Computed values

Compound; Symmetry; Theory; Result
AcNiTcO6; P312; r2SCAN+U; "magnetic ordering (Curie) temperature 2.2 K; mean-field estimate of the ordering temperature 3.3 K; θ_CW 3.3 K; bandwidth of the spin-wave dispersion 1.5 meV; stiffness constant D in the magnon dispersion E = Dq² 2.6 meV Å²; exchange stiffness constant A_ex 0.02 pJ/m"
Na6(PO4)2·H2O; C2/c; HSE06; calculated VBM–CBM gap 6.5 eV
WMoTeSe3; P-6m2; r2SCAN+rVV10; "K/G 1.38; longitudinal sound velocity v_L 3.41 km s⁻¹; transverse speed of sound 2.07 km s⁻¹; Debye velocity 2.29 km s⁻¹; Debye temperature θ_D 244 K; theoretical minimum κ_L 0.54 W m⁻¹ K⁻¹"
Fr2CuCrS4; Fddd; r2SCAN+rVV10; "absolute value of the spin moment μ_S at the Cr site (SOC included) 1.22 μ_B; net spin moment with SOC 1.00 μB per formula unit"